{"compound": "TaNi5", "space_group": "P2/m, monoclinic", "method": "EAM (force field)", "volume [Å³ per atom]": 12}
{"compound": "BaYAgS2Se", "space_group": "Cmcm, orthorhombic", "system": "Br-for-Se substitution, 1 of 6 replaced", "method": "PET-OMat-S (machine-learned potential)", "substitution energy [eV]": 0.4}
{"compound": "Al8PAs5Sb2", "space_group": "Cm, monoclinic", "system": "neutral Al vacancy (site 1 of 8), vs. pure elements, 32 atoms/cell", "method": "LDA", "remark": "doubtful: it includes the strain energy of another functional's geometry", "formation energy [eV]": 3.4}
{"compound": "La2Pt5Zn5", "space_group": "Pmmm, orthorhombic", "system": "Fe-for-Pt substitution (next to 6 Zn), 1 of 10 replaced", "method": "PBEsol", "substitution energy [eV]": 2.0}